DFT results

Q: What does PBEsol give for monoclinic BaMgPtO$_3$ in C2/m (remark: doubtful)?
A: The mean electronic relative permittivity is 6.410, the mean lattice thermal conductivity at 300 K is 3.330 W/(m K), the mean lattice thermal conductivity at 300 K with a single isotope of each element is 3.339 W/(m K) and the long-wavelength refractive index (mean over directions) is 2.532.

Task: estimate the LDA result for hexagonal RbLaO$_2$ in P6$_3$/mmc.
Answer: mean electronic relative permittivity 3.848, long-wavelength refractive index (mean over directions) 1.962 and birefringence (extraordinary less ordinary index) -0.152

Task: estimate the r2SCAN result for orthorhombic KInP$_2$S$_6$ in Imm2.
Answer: mean electronic relative permittivity 4.826 and long-wavelength refractive index (mean over directions) 2.197

Task: estimate the r2SCAN+D3(BJ) result for orthorhombic CdZn$_3$Te$_2$S$_2$ in Amm2 (remark: doubtful).
Answer: mean electronic relative permittivity 6.766 and long-wavelength refractive index (mean over directions) 2.601

Q: What does PBEsol give for rhombohedral BiInF$_6$ in R-3?
A: The mean electronic relative permittivity is 2.557, the long-wavelength refractive index (mean over directions) is 1.599 and the birefringence (extraordinary less ordinary index) is 0.016.

Task: estimate the PBEsol result for orthorhombic Ga$_3$AlPAs$_3$ in Pmm2 (ε = +1.5% along [010], all other strain components zero) (remark: doubtful).
Answer: mean electronic relative permittivity 12.15 and long-wavelength refractive index (mean over directions) 3.486

Q: What does PBEsol give for monoclinic Cs$_2$Mg$_2$CuAgSe$_4$ in C2/m?
A: The mean electronic relative permittivity is 5.139 and the long-wavelength refractive index (mean over directions) is 2.267.

Task: estimate the PBEsol result for Ga2AlBAs4 in P-42m (remark: doubtful).
Answer: mean electronic relative permittivity 13.13 and long-wavelength refractive index (mean over directions) 3.623